When Sn₄SF₆ (Cmc2₁, #36) is calculated with r²SCAN+rVV10, the atomic volume is 20.4 Å³/atom.

We ran r2SCAN on In₂ScLa (Fm-3m, #225) and found that its atomic volume is 26.8 Å³/atom.